DFT results

r²SCAN predicts that an O atom (bonded to 2 In and 1 Zn; 2.88 Å from the defect) at interstitial H (charge -1; as H on metal; nearest metals In at 1.8 Å, In at 2.9 Å, Zn at 3.3 Å, In at 3.4 Å and Zn at 3.5 Å) in reduced-density amorphous InGaZnO$_{4}$ (ρ = 5.24 g cm⁻³) (remark: not checked against measurements; a learned potential made the glass; usually not the lowest form at this charge; without the cell's charged background, about 0.2 eV higher per unit of positive charge; with the core hole its sign may differ) has an O 1s BE shift (initial state only) vs. mean O BE of the defect-free film of -0.39 eV and an initial-state ΔBE(O 1s) vs. the same atom without the defect of -0.57 eV.